adsorbed SiCl₂F on Co/Si-terminated CoSi₂(110) / RPBE//rev-vdW-DF2 (remark: the same calculation in rev-vdW-DF2 missed its lab check) / formation energy (against HF(g), SiH4(g), HCl(g) and H2(g)): -2.75 eV
fluorinated (-111) facet of m-HfO₂ carrying 18.3 F per nm², one impact of a neutral 25 eV Ar atom, incident 55° off normal, on a line 1.61 Å from F 1.2 Å above the top and 1.79 Å from F 0.3 Å above the top, slab at 0 K, depth measured down from the highest host atom, negative above it / r²SCAN molecular dynamics (remark: one trajectory, not a mean) / depth of the projectile (at 1.2 fs): -3.98 Å / depth of the projectile (at 7.1 fs): -3.60 Å / depth of the projectile (at 13 fs): -3.23 Å / depth of the projectile (at 18.9 fs): -2.87 Å / depth of the projectile (at 24.9 fs): -2.50 Å / depth of the projectile (at 30.8 fs): -2.15 Å
HfSiO₄ [I4₁/amd], Al_Si-N_O, charge +1, spin 1/2, about C1 symmetry, nucleus: O with 1 Si at 1.63 Å and 2 Hf at 2.16 to 2.29 Å, 2.65 Å from the atom with the most spin / HSE (remark: this charge is never the stable one) / isotropic ¹⁷O hyperfine coupling a: -4.12 MHz / axial ¹⁷O hyperfine coupling b (A∥ = a + 2b): -2.55 MHz / quadrupole coupling eQVzz/h of ¹⁷O: 3.24 MHz / field-gradient asymmetry η: 0.81 / net spin on the atom (in its Voronoi cell): 0.014 electrons / net s spin on the atom (in its PAW sphere): 0.001 electrons
Pt₂Si [I4/mmm], freestanding 0.41-nm-thick (112)-oriented thin film, 2-monolayer film, J ∥ [1-10], 300 K / RPBE on rescaled r²SCAN geometries (remark: not checked against measurements) / ballistic conductance per width: 3.45 G₀/nm / ballistic conductance per cross-sectional area: 0.648 ×10¹⁵ S/m² / ratio to the bulk's ballistic conductance per area: 1.22 / ratio to the bulk's conductivity (at the same constant relaxation time): 0.713